Q: What does DFT (PBEsol) give for the (010) surface of In5Sn in C2/m (6.8 Å film)?
A: The E$_{surf}$ is 0.47 J/m².

Q: What does r2SCAN meta-GGA give for the (010) surface of TaW in Cmme (9.2 Å film)?
A: The density of states within about 0.2 eV of the Fermi energy is 0.735 states/eV per atom.